Computed values

Compound  Space group  System  Method  Remark  Result
MgZr4Se8  C2/m  -  MS0  -  density of states within about 0.4 eV of the Fermi level 0.390 states/eV per atom
Mg5Pd  P31m  neutral magnesium-on-palladium antisite defect (Mg_Pd), supercell size: 72 atoms  DFT-HSE06  -  density of states within about 0.4 eV of the Fermi level 0.314 states/eV per atom
Ca3Pd8Au  R3m  -  r²SCAN+SOC  -  density of states within about 0.4 eV of the Fermi level 0.527 states/eV per atom
WP2  C2/m  antimony dopant on a tungsten site (Sb_W), substituted fraction x = 1/12  r²SCAN-L  -  density of states within about 0.4 eV of the Fermi level 0.346 states/eV per atom
Al2AsSb  Cm  selenium dopant on an antimony site (Se_Sb) (site 1 of 3), substituted fraction x = 1/8  DFT-r2SCAN  -  density of states within about 0.4 eV of the Fermi level 0.238 states/eV per atom
Ti2In5  P4/mbm  -  MS0  -  density of states within about 0.4 eV of the Fermi level 0.623 states/eV per atom
HfTi3Al2  P-3m1  lead dopant on an aluminum site (Pb_Al), substituted fraction x = 1/12  DFT-PBEsol  -  density of states within about 0.4 eV of the Fermi level 0.988 states/eV per atom
RuNi2Al3  P-3m1  neutral aluminum vacancy (V_Al) (next to 5 Ni and 3 Ru), supercell size: 36 atoms  DFT (LDA)  -  density of states within about 0.4 eV of the Fermi level 0.493 states/eV per atom
La2Co2GeSi  P4mm  arsenic dopant on a germanium site (As_Ge), substituted fraction x = 1/4  DFT-r2SCAN  -  density of states within about 0.4 eV of the Fermi level 0.629 states/eV per atom; spin polarisation near the Fermi level 5.99 %; net spin moment of the cell 4.279 μB; largest spin moment on one atom 0.817 μB
A15 V3Co  -  zinc dopant on a cobalt site (Zn_Co), substituted fraction x = 1/8  DFT-HSE06  -  density of states within about 0.4 eV of the Fermi level 0.656 states/eV per atom
Ca3PdIn3Ge2  P31m  Si substituting for Ge, 1 in 6  r²SCAN+SOC  doubtful: the k-mesh, or the interpolation on it, may be too coarse  density of states within about 0.4 eV of the Fermi level 0.310 states/eV per atom
LaCuPdSb2  Cmme  silicon dopant on an antimony site (Si_Sb) (4-fold site), substituted fraction x = 1/12  DFT-r2SCAN  -  density of states within about 0.4 eV of the Fermi level 0.399 states/eV per atom
Ta3Nb3Pt2  R32  -  DFT (LDA)  -  density of states within about 0.4 eV of the Fermi level 1.041 states/eV per atom
C15 TiCo2  -  silver dopant on a cobalt site (Ag_Co), substituted fraction x = 1/16  DFT (LDA)  -  density of states within about 0.4 eV of the Fermi level 1.442 states/eV per atom
Hf4AuZnC2  P-6m2  boron dopant on a carbon site (B_C), substituted fraction x = 1/8  DFT-PBEsol  -  density of states within about 0.4 eV of the Fermi level 0.627 states/eV per atom
V12NiSi3  Pmmm  neutral silicon vacancy (Vac_Si) (site 2 of 2), supercell size: 32 atoms  DFT-r2SCAN  -  density of states within about 0.4 eV of the Fermi level 1.114 states/eV per atom
Mg2ZrIr3  P2/m  titanium dopant on a zirconium site (Ti_Zr), substituted fraction x = 1/8  DFT-PBEsol  -  density of states within about 0.4 eV of the Fermi level 0.317 states/eV per atom
Ba3Sr  P-6m2  cesium dopant on a barium site (Cs_Ba) (next to 12 Ba), substituted fraction x = 1/27  DFT-PBEsol  -  density of states within about 0.4 eV of the Fermi level 1.632 states/eV per atom
mitrofanovite Pt3Te4  -  -  r²SCAN+rVV10  -  density of states within about 0.4 eV of the Fermi level 0.316 states/eV per atom
Fe6Co3PtNi2  P4/mmm  -  mBEEF  -  density of states within about 0.4 eV of the Fermi level 0.671 states/eV per atom; spin polarisation near the Fermi level -57.04 %; largest spin moment on one atom 3.027 μB
W3MoRu12  Pmm2  neutral tungsten vacancy (V_W) (site 3 of 3), supercell size: 32 atoms  DFT-PBEsol  -  density of states within about 0.4 eV of the Fermi level 0.990 states/eV per atom
Hf3Zr6N  Cmc21  -  r²SCAN+SOC  -  density of states within about 0.4 eV of the Fermi level 0.740 states/eV per atom
Co6Ni3Cu  Amm2  neutral cobalt vacancy (V_Co) (next to 7 Co, 1 Cu and 4 Ni), supercell size: 30 atoms  DFT-HSE06  -  density of states within about 0.4 eV of the Fermi level 0.265 states/eV per atom; spin polarisation near the Fermi level -20.68 %; net spin moment of the cell 40.68 μB; largest spin moment on one atom 2.203 μB
Ba5Al5P  P-6m2  -  r²SCAN+SOC  -  density of states within about 0.4 eV of the Fermi level 0.367 states/eV per atom